First-principles data

* ordered Mg₀.₆Zn₀.₄O in C2/m, No. 12, biaxially strained by +0.8% in the (001) plane: DFT (PBE) volume 9.9 Å³ per atom
* GaAl2N3 in Pm, -0.5% uniaxial strain along [010]: PET-MAD-S 1.6 (machine-learned potential) volume 10.7 Å³ per atom
* ordered MoS₁.₅Se₀.₅ in Pmn2₁, No. 31, biaxially strained by -1.5% in the (010) plane: GFN1-xTB (tight binding) (remark: doubtful: it relaxed to a cell whose proportions differ from the given one's by over 8%) volume 18.0 Å³ per atom
* GeBi₂SeTe₃, 2D form: r2SCAN meta-GGA calculated minimum direct band gap 0.609 eV
* ordered In₀.₅Ga₀.₅P₀.₂₅As₀.₇₅ in Cm, No. 8: SevenNet-0 (machine-learned potential) ΔH_f -0.27 eV atom⁻¹
* LaYIn₂O₆ in P3m1, No. 156: r2SCAN meta-GGA electron effective mass m* 0.35 m₀
* In₂GaAs₃ in Imm2, No. 44: DFT (PBEsol) density 5.517 g/cm³, mean NN distance 2.516 angstrom, a-axis length 4.198 angstrom, b-axis length 12.61 angstrom, c 5.959 angstrom, mean As-site bond distance (CN = 4) 2.577 angstrom
* Ag₃AsS₃ in C2/c, No. 15: mBJ electron effective mass m* 1.30 m₀